| formula | symmetry | case | functional | result |
|---|---|---|---|---|
| SnTaSe2 | C2 | 119Sn Mössbauer spectrum | DFT-r2SCAN | site-averaged isomer shift δ_IS (CaSnO3 or SnO2 reference) 2.99 mm/s |
| HgCd3Te4 | No. 121 | - | r²SCAN+rVV10 | elastic stiffness C11 53.2 GPa; elastic stiffness C12 37.6 GPa; elastic stiffness C13 37.6 GPa; elastic stiffness C33 53.3 GPa; elastic stiffness C44 19.5 GPa; elastic stiffness C66 19.5 GPa |
| AgCu2MnS4 | No. 121 | - | DFT-r2SCAN | resistivity–mean free path product along the worst axis 25.0 ×10⁻¹⁶ Ω m²; current spin polarisation P 100 % |
| Sr2AgRhO5 | No. 63 | - | DFT-r2SCAN | V_zz at the Ag nucleus -1.98 ×10²¹ V/m²; electric field gradient asymmetry η at the silver nucleus 0.44; V_zz at the Sr nucleus -8.02 ×10²¹ V/m²; electric field gradient asymmetry η at the strontium nucleus 0.29; modulus of the strontium nuclear quadrupole coupling e²Qq/h 59.2 MHz; frequency of the uppermost Sr NQR line 9.79 MHz |
| Ba6In2N | Fm-3m | - | DFT-r2SCAN | d(log moment)/d(log volume) 0.17; B 20.2 GPa |
| C6H16MgO8 | P21/c | - | r²SCAN+rVV10 | electron band mass 5.10 m_e |
| Sr2CaAg2Al7 | No. 166 | - | DFT-r2SCAN | atomic volume 21 Å^3/atom |
| TlSr2YBr8 | No. 10 | - | r²SCAN+rVV10 shifted to the HSE06 gap | absorption threshold for vertical transitions at α = 1 μm⁻¹ 4.47 eV; computed absorption onset energy minus bandgap 0.13 eV; absorption threshold for vertical transitions at α = 10 μm⁻¹ 5.46 eV; α_direct at λ = 589 nm 0.00 per μm; ideal solar cell efficiency η (thickness L = 0.5 μm, direct absorption) 0.0 % |
| Pd2Pt4Ag | C2/m | - | DFT-r2SCAN | D(E_F) with spin-orbit interaction 1.29 per eV per atom |
| AgAsO2 | No. 5 | - | DFT-r2SCAN | m_e* (DOS) 2.5 m_e; electron effective density of states (Nc) at 300 K 1e+20 cm^-3; energy offset of the second conduction band from the first 0.55 eV; m_h 1.9 m_e; DOS effective mass m*_DOS (holes) 3.1 m_e; 300 K effective density of valence-band states N_V 1.4e+20 cm^-3 |
| TaNiP2 | Pnma | - | DFT-r2SCAN | E_form -0.8 eV per atom |
| Li3Al2 | No. 166 | - | DFT-r2SCAN | atomic volume 16 Å^3/atom |
| HfPd2Ag | No. 123 | - | DFT-r2SCAN | bulk elastic modulus 158 GPa |
| MgAg12Zn6 | R-3 | - | DFT-r2SCAN | average volume of magnesium atoms by Bader partitioning 6.0 Å3; average volume of silver atoms by Bader partitioning 18.3 Å3; average volume of zinc atoms by Bader partitioning 13.9 Å3 |
| Cs2TcI5Br | No. 107 | - | r²SCAN+rVV10 | net spin moment 0.0 μB per atom |
| SrAcAsSe | No. 160 | - | DFT-HSE06 | computed VBM–CBM gap 1.5 eV |